1. oxygen vacancy near the a-Y$_{2}$O$_{3}$/a-SiO$_{2}$ interface, layer: amorphous Y$_{2}$O$_{3}$, distance from interface 1: 2.7 Å, bonded atoms: 4 Y: hybrid DFT (HSE06) (remark: one site in one model; the defect moves or rebonds away from this site; a lower structure may be missing; this method missed its lab check) E$_{t}$ − E$_{v}$ (+2/0), a-Y$_{2}$O$_{3}$ 3.97 eV, conduction band minimum of amorphous Y$_{2}$O$_{3}$ minus the (+2/0) charge transition level 1.18 eV, E$_{t}$ − E$_{v}$ (+2/0), a-SiO$_{2}$ 5.49 eV, conduction band minimum of amorphous SiO$_{2}$ minus the (+2/0) charge transition level 1.98 eV